Computed values

DFT (r2SCAN) gives Sn3GeSi (R3m) a lowest optical phonon at the zone centre (negative if imaginary) of 31.29 cm⁻¹.